DFT results

Task: estimate the LAK + Boltzmann transport with a constant mean free path result for NiP (nickel monophosphide) (space group Pbca) (r2SCAN-optimized geometry with lattice parameters a < c < b) (remark: not checked against measurements).
Answer: transverse orbital magnetoresistance ratio averaged over three axes for field times mean free path of 100 T nm 1.4 %, transverse orbital magnetoresistance ratio averaged over three axes for field times mean free path of 1000 T nm 63 %, relative resistivity change from orbital motion in a longitudinal magnetic field, averaged over three axes at Bℓ = 100 T nm 0.38 % and relative resistivity change from orbital motion in a longitudinal magnetic field, averaged over three axes at Bℓ = 1000 T nm 8.0 %

Q: What does r²SCAN+rVV10//rev-vdW-DF2 give for (CH3)3CNH2/ε-TaN(10-11) (N-terminated surface) (remark: the same calculation in rev-vdW-DF2 missed its lab check)?
A: The binding energy to the surface (negative if bound) is -2.16 eV and the reaction energy to form it from the gases CH4, NH3 and H2 is 0.77 eV.

Task: estimate the transition-state theory on HSE06-D3(BJ)//r²SCAN+rVV10 with a CCSD(T) cluster correction result for the etch step (*O)SiF3 + H2S(g) → *OH + SiF3(SH)(g) (H2S breaking the last Si-O back bond; once the site has reacted with 1 HF) on hydroxylated (0001) surface of α-quartz SiO2 with 9.7 geminal Si-OH groups per nm² (computational cell spanning 1.44 nm² in the surface plane) (remark: r2SCAN+rVV10 missed its lab check on barriers).
Answer: log₁₀ of the barrier-crossing rate (s⁻¹ per free site) from the gas phase at 25 °C and 1 Torr -29.7, log₁₀ of the barrier-crossing rate (s⁻¹ per free site) from the gas phase at 250 °C and 1 Torr -16.6, log₁₀ of the barrier-crossing rate (s⁻¹ per free site) from the gas phase at 600 °C and 1 Torr -9.4, log₁₀ of the surface reaction rate constant k (s⁻¹) from the adsorbed state at 25 °C -26.0, log₁₀ of the surface reaction rate constant k (s⁻¹) from the adsorbed state at 250 °C -10.3 and log₁₀ of the surface reaction rate constant k (s⁻¹) from the adsorbed state at 600 °C -1.9

Q: What does r²SCAN give for an interstitial Ar atom in rhombohedral barium titanate (space group R3m) (remark: the guest may have taken a host atom's site)?
A: The d_min(Ar–O), q = +3 is 2.36 angstrom, the d_min(Ar–O), q = +2 is 2.31 angstrom and the d_min(Ar–Ti), q = 0 is 2.42 angstrom.

Task: estimate the B2GP-PLYP-D3(BJ)//ωB97X-D3(BJ) result for the gas-phase ion-pair formation e⁻ + TaCl3(OEt) → TaCl3⁻ + OEt⁺ (rearranged) + e⁻ (remark: not checked against measurements; a ground state's spin is unsure).
Answer: 0 K thermochemical limit for the reaction 9.72 eV

Task: estimate the r²SCAN result for a Ga atom (neighbours O at 1.78, 1.84, 1.92 and 1.93 Å; nearest metal Ga at 2.73 Å; 2.01 Å from the defect) at an O vacancy (charge +2; the missing O was bonded to 1 Ga and 2 Zn; nearest metals Ga at 2.0 Å, Ga at 3.0 Å, Zn at 3.0 Å, Zn at 3.0 Å and Ga at 3.1 Å) in a-InGaZnO4 (cooling rate 270 K/ps) (remark: such values missed their lab check; a learned potential made the glass; includes a lasting rearrangement of the glass).
Answer: quadrupole interaction constant C_Q of the ⁷¹Ga nucleus 27.2 MHz and electric field gradient asymmetry parameter 0.68

Task: estimate the r²SCAN result for N at the Ir(111)/Ti(0001) coincidence interface (solute in its most stable interstice, coverage 1 atom per 1.02 nm², 16 surface cells matched to 13, twisted by 13.9°, Ti lattice strained 2.7% and 2.7%) (remark: not checked against measurements; an idealized interface, with no sites tried inside the Ti; the interface's composition is only metastable; a lower structure may exist).
Answer: E_seg vs. interstitial solute in bulk Ir (E_seg < 0: segregation favored) -5.04 eV

Task: estimate the ωB97M-V//ωB97X-D3(BJ) result for the gas-phase dissociative ionization e⁻ + TiF2(NMe2)2 → TiF2(NMe2) + NMe2⁺ + 2 e⁻ (remark: not checked against measurements; a ground state's spin is unsure; the ion is taken intact, though it has a lower isomer).
Answer: 0 K thermochemical limit for the reaction 11.83 eV

Task: estimate the PBEsol on rescaled r²SCAN geometries result for a free-standing (110) nanofilm (thickness 1.87 nm) of Ta (tantalum) (space group Im-3m) (thickness of 8 atomic planes) (remark: not checked against measurements).
Answer: energy per atom relative to the bulk crystal at 0 K 0.307 eV per atom and energy relative to bulk, normalised to the nominal surface area (T = 0 K) 2.58 J/m^2

Task: estimate the r²SCAN on r²SCAN+rVV10 geometries result for a C atom (bonded to 2 H and 2 C) of intact adsorbed (2,4-dimethylpentadienyl)(ethylcyclopentadienyl)ruthenium on O-precovered Ru(0001) (0.25 ML, hcp sites, 2×2) (at a coverage of 0.99/nm²) (remark: the hole is probably overscreened in this small cell).
Answer: Bader charge of C with the core hole (hole charge included) -1.11 e and adsorbate's uptake of Bader electrons in response to core ionisation (overstates the charge transfer) 0.45

Q: What does HSE06 on r²SCAN geometries give for an O atom (bonded to 2 Ga and 1 Zn; 2.74 Å from the defect) at an O vacancy (charge 0; the missing O was bonded to 3 In and 1 Ga; nearest metals Ga at 1.7 Å, In at 2.2 Å, In at 2.5 Å, In at 2.6 Å and Zn at 3.1 Å) in a-InGaZnO (In:Ga:Zn = 1:3:2) (remark: such values missed their lab check; a learned potential made the glass)?
A: The electric quadrupole coupling constant C_Q of the O-17 nucleus is 4.18 MHz.

Q: What does LC-ωPBE-D3(BJ)/SMD//B3LYP-D4 give for NH2O⁻-induced Si–Si cleavage of Si(SiH3)2(OH)-SiH3 in water (cluster model for Si) (with 3 extra explicit water molecules and 1 M etchant, via an associative route) (remark: this method missed its lab check)?
A: The Gibbs free energy of association of the separated reactants into the reactant complex at 25 °C is -21.3 kJ/mol, the Gibbs energy of activation for TS1 measured from the separated reactants (Si-O formation and H transfer, 25 °C) is 17.7 kJ/mol, the Gibbs free energy of the first intermediate (adduct) relative to the separated reactants at 25 °C is 2.3 kJ/mol, the Gibbs free energy of TS2 (Si–Si bond cleavage) relative to the separated reactants at 25 °C is 35.0 kJ/mol, the Gibbs free energy change at 25 °C from the separated reactants to the second intermediate, with the bond broken and a new group bonded to the central atom is 24.7 kJ/mol and the ΔG(TS3, H transfer) vs. separated reactants at 25 °C is 23.6 kJ/mol.

Task: estimate the LAK on r²SCAN geometries result for an O atom (bonded to 1 In and 3 Zn; 3.68 Å from the defect) at interstitial H (charge -1; as a hydroxyl; nearest metals In at 2.5 Å, In at 2.6 Å, Zn at 2.6 Å, Zn at 2.7 Å and In at 2.9 Å) in a-InGaZnO (In:Ga:Zn = 5:1:6) (remark: such values missed their lab check; a learned potential made the glass; it may ionize in a larger cell; metals trap two of the electrons, and in HSE06 such forms are almost never as stable as charge +1; includes a lasting rearrangement of the glass; the sign means little, as η is near 1).
Answer: electric quadrupole coupling constant C_Q of the O-17 nucleus 3.03 MHz

Task: estimate the optB88-vdW//rev-vdW-DF2 result for an adlayer of CH3 on Al/Sc-terminated Al3Sc(111) (1.16 nm² cell) (remark: not checked against measurements).
Answer: average E_ads at 0.9 adsorbates/nm², negative for exothermic adsorption -2.14 eV, average E_ads at 3.4 adsorbates/nm², negative for exothermic adsorption -2.17 eV, average E_ads at 5.2 adsorbates/nm², negative for exothermic adsorption -2.09 eV, average E_ads at 6.9 adsorbates/nm², negative for exothermic adsorption -2.05 eV, average E_ads at 8.6 adsorbates/nm², negative for exothermic adsorption -1.93 eV and average E_ads at 10.3 adsorbates/nm², negative for exothermic adsorption -1.86 eV

Q: What does harmonic transition-state theory on rev-vdW-DF2 give for the reaction SiH2I2* → SiH2I* + I* on Mo(111) (remark: this method missed its lab check on barriers; it probably has a faster way to split; no saddle, as the path falls straight to the products; a reactant or product has no intact minimum; further bonds break past the saddle)?
A: The log10(kf/s⁻¹) at 200 °C is 10.3, the log10(kf/s⁻¹) at 300 °C is 10.8, the log10(kf/s⁻¹) at 400 °C is 11.1 and the log10 γ at 300 °C, γ = reaction probability per gas-surface collision is 0.0.

Q: What does ωB97M-V/SMD//B3LYP-D4 with no outer waters give for the aqueous conversion of [CdCl3(H2O)3]⁻ (distorted octahedral, singlet) to [CdCl3(H2O)]⁻ (tetrahedral, singlet) (balanced by liquid water) (remark: not checked against measurements)?
A: The standard free energy change ΔG° at 25 °C is -22.8 kJ/mol.

Q: What does r²SCAN give for a Zn atom (bonded to 5 O; to 4 O without the defect; 2.99 Å from the defect) at an O vacancy (charge +2; the missing O was bonded to 2 In and 1 Ga; nearest metals In at 2.2 Å, Ga at 2.7 Å, Zn at 2.7 Å, In at 2.7 Å and Zn at 3.0 Å) in a-InGaZnO (In:Ga:Zn = 2:1:1) (remark: not checked against measurements; a learned potential made the glass; without the cell's charged background, about 0.2 eV higher per unit of positive charge; with the core hole its sign may differ)?
A: The initial-state Zn 1s core-level shift (CLS) from the mean Zn binding energy in the defect-free film is -0.51 eV and the initial-state zinc 1s core-electron binding energy minus that of the same atom without the defect is -0.18 eV.

Task: estimate the DFT-LDA result for SrZrO3 perovskite (Pnma symmetry, zero-stress reference cell, pseudo-cubic basis c ≥ b ≥ a, single domain, fixed-cell response at 0 K).
Answer: lowest eigenvalue of ε(0) 30.3, median eigenvalue of the static permittivity tensor εs 32.8 and largest principal static dielectric constant 35.4

Q: What does r²SCAN ΔSCF on HSE06 geometries give for a Si atom (bonded to 4 O at 1.60 to 1.62 Å; 5.6 Å into the amorphous SiO2 from the interface) (the higher in binding energy of 2 such) in a stack of SiO2 layer on the (001) surface of silicon (remark: atoms' shifts narrowly missed their lab check; one small model of the interface; the frozen core made Si's shifts 12% too large in test molecules; includes this model's interface dipole)?
A: The Si 2p BE shift (reference: mean Si⁰ peak position inside the Si layer) is 4.23 eV.

Q: What does HSE give for a Si vacancy near the interface of SiO2 on 4H-SiC(11-20) (0.7 Å into the 4H-SiC from interface 2, at a site bonded to 3 C + 1 O, Fermi level at the VBM of 4H-SiC, against Si) (remark: one site in one model; the defect moves or rebonds away from this site; includes a wider rearrangement of the stack; probably a metastable form; not checked against measurements)?
A: The formation energy for a defect charge of -2 is 8.89 eV.

Q: What does rev-vdW-DF2 give for Co(PF3)2 adsorbed on Si-terminated CoSi2(111) (remark: this method missed its lab check)?
A: The E_f (vs. Co(s), HF(g), PH3(g), H2(g)) is -5.32 eV.

Task: estimate the ωB97M-V//ωB97X-D3(BJ) result for gaseous WO2(NH2) (name: amidodioxotungsten).
Answer: W 5d character of the excess-electron orbital in the relaxed anion 59 %, W 6s character of the excess-electron orbital in the relaxed anion 37 % and rms radius of the anion orbital holding the extra electron after geometry relaxation 1.6 angstrom

Task: estimate the B3LYP-D4/C-PCM with no outer waters result for [Fe(C2H3O2)(H2O)5]2+ (solvent: water) (octahedral, sextet, ligand bound by 1 carboxyl O; ligand, in any protonation state: acetate).
Answer: d(O–H) of the most positively charged hydrogen 0.973 angstrom, ZPE 456.9 kJ/mol and number of atoms directly bonded to the iron atom 6

Task: estimate the PBEsol on HSE06 geometries result for a B-on-Si substitution in hafnon (hafnium silicate) (charge +1, spin 1, about C2v symmetry, nucleus: Hf with 8 O at 2.05 to 2.32 Å, 2.32 Å from the atom with the most spin, mean of 2 alike) (remark: a lower, rearranged state exists; another electronic state than HSE06's).
Answer: Voronoi atomic spin population ρ -0.005 electrons

Q: What does DD-RSH-CAM give for In on Sn's site in rutile SnO2 (space group P42/mnm) (remark: a lower state may be missing; this method missed its lab check on levels)?
A: The emission linewidth at 300 K for electron capture by the 0 charge state is 0.70 eV.

Task: estimate the r²SCAN+rVV10 result for a 3-atom Sb cluster on monolayer WS2 (lowest flat-lying form).
Answer: smallest Sb-Sb separation within the cluster 2.71 angstrom, distance to the nearest surface S atom 3.57 angstrom, net Bader charge of the cluster 0.14 e, net Hirshfeld spin moment of the cluster 0.8 μ_B and binding energy of the cluster to the surface, relative to the free cluster in the same frozen geometry (positive if bound) 0.59 eV

Task: estimate the B2GP-PLYP-D3(BJ)//ωB97X-D3(BJ) result for the gas-phase ion-pair formation e⁻ + BCl(NMe2) → B(NMe2)⁺ + Cl⁻ + e⁻ (remark: not checked against measurements).
Answer: 0 K thermochemical limit for the reaction 8.48 eV

Task: estimate the r²SCAN+SOC result for RhSn (space group P213) (r2SCAN lattice parameters and atomic positions).
Answer: average Fermi velocity 3.26 ×10⁵ m/s

Q: What does GGA-PBEsol give for polar orthorhombic (Pca21) Hf0.5Zr0.5O2 with Ce on 18.8% of the cation sites (stress-free, one quasi-random Hf13Zr13Ce6O64 cell, uniform polarization reversal with the polar and spacer layers swapping roles) (remark: the same calculation in r2SCAN+rVV10 missed its lab check; real films switch at far lower fields)?
A: The ideal coercive field from the steepest point of the switching energy profile, forward is 6.1 MV/cm and the Ec,int from the path's maximum slope, backward direction is 6.5 MV/cm.

Q: What does RPBE give for pseudomorphic Ni on clean Ti-terminated TiN(111) (remark: the same calculation in r2SCAN+rVV10 missed its lab check on wetting; the slab's magnetism may be an artefact)?
A: The differential formation energy per atom of monolayer 1, unstrained bulk metal reference (wetting if negative) is -0.33 eV, the formation energy per atom of monolayer 2 relative to the unstrained bulk metal is 0.71 eV, the formation energy per atom of monolayer 3 relative to the unstrained bulk metal is 0.36 eV, the surface energy change Δγ at 1 ML, with the film metal referenced to its bulk is -0.68 J/m^2 and the Eb(1 ML) = (E_slab + N E_atom − EML/slab)/N is 4.46 eV.

Q: What does r²SCAN+rVV10 give for wurtzite-type AlN with gallium substituted on 4.17% and lutetium on 4.17% of the cation sites (zero stress, single Al44Ga2Lu2N48 SQS, monodomain state) (remark: not checked against measurements)?
A: The piezoelectric stress coefficient e33 is 1.54 C/m2, the piezoelectric stress coefficient e31 is -0.61 C/m2, the piezoelectric stress coefficient e15 is -0.32 C/m2 and the thin-film piezoelectric stress constant e31,f (clamped) is -1.08 C/m2.

Q: What does r²SCAN give for Mn diffusion via vacancies in HfN (hafnium nitride) (space group Fm-3m) (Hf-site substitutional–vacancy pair, vacancy also on the Hf site) (remark: not checked against measurements)?
A: The vacancy–solute binding energy, positive for attraction is 0.00 eV.